DFT results

According to MACE-MPA-0 (machine-learned potential), hexagonal titanium orthosilicate in P63mc (remark: without LO-TO splitting) has a maximum zone-center phonon frequency (no LO-TO splitting) of 1063 cm-1. According to PBE+D3(BJ), In3GaSe3S in P3m1 (-2.4% biaxial strain in the (0001) plane) has a strain along the (0001) plane normal of 1.344 %.